Computed values

We ran LAK on r²SCAN geometries on a Zn atom (bonded to 3 O and 1 H; to 4 O without the defect; 1.78 Å from the defect) at an O vacancy holding two H (charge 0; as two H on metals; the missing O was bonded to 1 In, 1 Ga and 1 Zn; nearest metals Ga at 1.7 Å, Zn at 2.1 Å, In at 2.2 Å, Zn at 3.4 Å and Ga at 3.5 Å) in amorphous In-Ga-Zn-O (In:Ga:Zn = 2:1:2) (remark: such values missed their lab check; a learned potential made the glass) and found that its C_Q (e²qQ/h) of ⁶⁷Zn is -29.6 MHz.
When a Zn atom (bonded to 4 O at 1.93 to 2.16 Å) (the lower in coupling of 2 such) in amorphous In-Ga-Zn oxide (In:Ga:Zn = 2:1:3) (defect-free, quenched sample 6) is calculated with r²SCAN with semicore states (remark: such values missed their lab check; a learned potential made the glass), the C_Q (e²qQ/h) of ⁶⁷Zn is -19.9 MHz.
We ran HSE06 on r²SCAN geometries on a Zn atom (with a share of the trapped electrons; neighbours O at 1.98, 2.03 and 2.08 Å; nearest metal Zn at 2.86 Å; 4.31 Å from the defect) at interstitial H (charge -1; as a hydroxyl; nearest metals In at 2.4 Å, In at 2.5 Å, Zn at 2.6 Å, Zn at 2.8 Å and In at 3.0 Å) in amorphous In-Zn oxide (In:Zn = 1:3) (remark: such values missed their lab check; a learned potential made the glass; it may ionize in a larger cell; metals trap two of the electrons, and in HSE06 such forms are almost never as stable as charge +1) and found that its C_Q (e²qQ/h) of ⁶⁷Zn is 11.3 MHz and its quadrupolar asymmetry parameter η_Q is 0.46.
We ran HSE06 on r²SCAN geometries on a Zn atom (bonded to 4 O; 3.91 Å from the defect) (the higher in coupling of 2 such) at an O vacancy (charge +2; the missing O was bonded to 1 Ga and 3 Zn; nearest metals Ga at 2.1 Å, Zn at 2.3 Å, Zn at 2.4 Å, Zn at 2.5 Å and Zn at 3.2 Å) in amorphous Ga-Zn mixed oxide with a molar Ga-to-Zn ratio of 1:2 (remark: such values missed their lab check; a learned potential made the glass) and found that its C_Q (e²qQ/h) of ⁶⁷Zn is 27.2 MHz.
We ran LAK on r²SCAN geometries on a Zn atom (bonded to 4 O; 3.62 Å from the defect) at interstitial H (charge -1; as a hydroxyl; nearest metals Zn at 2.5 Å, Zn at 2.5 Å, Zn at 2.6 Å, Zn at 2.7 Å and In at 2.9 Å) in amorphous In-Zn mixed oxide with a molar In-to-Zn ratio of 1:5 (remark: such values missed their lab check; a learned potential made the glass; it may ionize in a larger cell; metals trap two of the electrons, and in HSE06 such forms are almost never as stable as charge +1; includes a lasting rearrangement of the glass) and found that its C_Q (e²qQ/h) of ⁶⁷Zn is 24.7 MHz.
We ran HSE06 on r²SCAN geometries on a Zn atom (with a share of the trapped electrons; neighbours O at 1.86, 1.99 and 2.01 Å; nearest metal In at 2.66 Å; 5.62 Å from the defect) at interstitial H (charge -1; as a hydroxyl; nearest metals In at 2.5 Å, In at 2.7 Å, In at 2.8 Å, In at 2.8 Å and In at 3.1 Å) in amorphous In-Zn mixed oxide with a molar In-to-Zn ratio of 1:1 (remark: such values missed their lab check; a learned potential made the glass; it may ionize in a larger cell; metals trap two of the electrons, and in HSE06 such forms are almost never as stable as charge +1) and found that its C_Q (e²qQ/h) of ⁶⁷Zn is -23.9 MHz and its quadrupolar asymmetry parameter η_Q is 0.20.
When a Zn atom (bonded to 4 O at 1.90 to 2.09 Å) (the lower in coupling of 2 such) in amorphous In-Zn mixed oxide with a molar In-to-Zn ratio of 2:1 (melt-quench model no. 7, without defects) is calculated with LAK on r²SCAN geometries (remark: such values missed their lab check; a learned potential made the glass), the C_Q (e²qQ/h) of ⁶⁷Zn is -25.0 MHz.
We ran r²SCAN with semicore states on a Zn atom (bonded to 5 O at 1.96 to 2.27 Å) in amorphous In-Ga-Zn-O (In:Ga:Zn = 1:1:4) (melt-quench model no. 5, without defects) (remark: such values missed their lab check; a learned potential made the glass) and found that its C_Q (e²qQ/h) of ⁶⁷Zn is -17.5 MHz.